Computed values

bowieite (Rh2S3) / DFT-r2SCAN / ΔEf -0.63 eV/atom; vs experiment: formation enthalpy -262.47 kJ/mol (298 K)